DFT results

HSE06 gives the Hf–Zn complex (Hf_In–Zn_In) in c-indium(III) oxide (charge +1, spin 1/2, on the In site with 6 O at a mean 2.19 Å and the In site with 6 O at a mean 2.19 Å, about C1 symmetry, nucleus: In with 6 O at 2.12 to 2.26 Å, 2.26 Å from the atom with the most spin) (remark: a lower, rearranged state exists) a ¹¹⁵In nuclear quadrupole coupling constant of 167 MHz, a nuclear quadrupole coupling asymmetry η of 0.60, an atomic spin population (Voronoi partitioning) of -0.004 electrons, a PAW-sphere s spin population of the atom of -0.003 electrons, a local p-channel spin population (PAW-sphere projection) of -0.003 electrons and an atomic d spin population ρd (PAW sphere) of 0.001 electrons.

PBEsol on HSE06 geometries gives In on Ga's site next to a vacancy of N in wurtzite GaN (P63mc) (charge +2, spin 1/2, about Cs symmetry, nucleus: In with 3 N at 2.10 to 2.11 Å, part of the defect and with the most spin) a ¹¹⁵In nuclear quadrupole coupling constant of 383 MHz and an atomic spin population (Voronoi partitioning) of 0.215 electrons.

HSE06 predicts that W on In's site next to interstitial F in InGaZnO4 (P2/m) (Ga and Zn ordered in rows, charge +1, spin 1/2, on the In site with 6 O at a mean 2.19 Å, about Cs symmetry, nucleus: In with 6 O at 2.12 to 2.32 Å, 3.32 Å from the atom with the most spin, mean of 2 alike) (remark: sensitive to the k-mesh; the sign means little, as η is near 1) has a ¹¹⁵In nuclear quadrupole coupling constant of 186 MHz and a nuclear quadrupole coupling asymmetry η of 0.92.